Simulation summary

formula; space group; system; method; remark; result
TiTe; Pnma; -; PBEsol; -; mean density of states in a window of roughly ±0.4 eV centred on EF 0.736 states/eV per atom
zinc-blende beryllium monosulfide; F-43m; (111) in-plane biaxial strain of +2%; r2SCAN+D3(BJ); -; "ΔE vs. the undeformed cell 7.884 meV/atom; average in-plane normal stress (+ tensile, − compressive) 4.555 GPa"
YGa3O6; R3; -; PBEsol; -; heat of formation -2.3 eV/atom
KTlO; R-3m; -; rev-vdW-DF2; without LO-TO splitting; highest phonon wavenumber at q = 0 (without LO–TO splitting) 349 cm-1
B7P3As2Sb2; R3m; -; PET-OMat-S (machine-learned potential); -; "elastic stiffness constant C44 101.4 GPa; isotropic Poisson ratio (VRH) 0.167; empirical-model Hv 16.48 GPa; polycrystalline longitudinal elastic wave velocity vl 7.636 km s⁻¹; transverse sound velocity vt of the polycrystalline aggregate 4.830 km s⁻¹; elastic Debye temperature θD 652.6 K"
BaIr2B2; Fddd; -; MACE-MPA-0 (machine-learned potential); -; cell volume per atom 16 Å³/atom
BaYCuSe3; Cmcm; -; PBEsol; doubtful; "direction-averaged optical dielectric constant 7.931; long-wavelength refractive index n∞ averaged over polarisation directions 2.816"
Al3BN3Sb; P3m1; -; HSE06; -; calculated bandgap energy 0.0 eV